{"compound": "Mg11Zn24SnO36", "space_group": "Fmm2, no. 42", "method": "r2SCANh", "atomic volume [A^3/atom]": 12}